Within RPBE//r2SCAN+rVV10, the reaction B-O-H* + AlMe3 → B-O-AlMe2* + CH4 (next cycle's ligand exchange; following O-H* + BCl3 → O-BCl2* + HCl and then O-BCl2* + H2O → O-BCl(OH)* + HCl and then O-BCl(OH)* + H2O → O-B(OH)2* + HCl; the grafted B is bonded to one O of the surface) on (101) surface of α-cristobalite SiO2 with 4.9 Q³ silanols per nm² (1.63 nm² supercell) (remark: not checked against measurements) is found to have a pre-reaction adsorption energy (negative = energetically favorable) of -0.17 eV. The reaction SnCl4(g) → SnCl3* + Cl* (dissociative adsorption; SnCl3 goes to the Si rest atom and Cl to the Si adatom) at an adatom and the nearest rest atom (bare Si and bare Si) on bare Si(111) 2×2 surface with Si adatoms (1.54 nm² supercell) was studied in rev-vdW-DF2//r2SCAN+rVV10 (remark: not checked against measurements), where its pre-reaction adsorption energy (negative = energetically favorable) equals -1.60 eV and its reaction energy ΔE_r with respect to the isolated reactants equals -2.96 eV. The reaction Si3H8(g) → Si3H7* + H* (dissociative adsorption) at the two atoms of one dimer (bare Ge and bare Ge) on clean Ge(001)-2x1 (2.56 nm² surface cell) was studied in HSE06-D3(BJ)//r2SCAN+rVV10 (remark: not checked against measurements), where its ΔE_ads before reaction (negative if bound) equals -1.07 eV and its energy of reaction, from isolated reactants to product equals -2.17 eV. The reaction N-H* + SiMe2(OMe)2 → N-SiMe2(OMe)* + MeOH (first ligand exchange) on β-Si3N4(0001) surface with 6.0 NH2/nm² and 6.0 NH/nm² (1.50 nm² supercell) was studied in HSE06-D3(BJ)//r2SCAN+rVV10 with a CCSD(T) cluster correction (remark: not checked against measurements), where its pre-reaction adsorption energy (negative = energetically favorable) equals -0.59 eV, its reaction energy from separated reactants to separated products equals 0.00 eV, its relative energy of the adsorbed product state before desorption (separated reactants = 0) equals -0.42 eV and its ΔE for desorption of the volatile product equals 0.41 eV.